Calculations on the antipolar Pbca phase of Hf₀.₅Zr₀.₅O₂ with Ba substituted on 3.12% of the cation sites and 1.56% of the O sites vacant for charge compensation (Zr₁₆Hf₁₅BaO₆₃ SQS supercell, one configuration, matched to the polar phase's (111) plane at +3% biaxial strain, own lowest-energy orientation) with GGA-PBEsol (remark: not checked against measurements) yield a shortest pseudocubic lattice parameter of 5.100 angstrom, an intermediate axis length of the pseudocubic unit cell of 5.146 angstrom and a longest cell edge in the pseudocubic setting of 5.320 angstrom.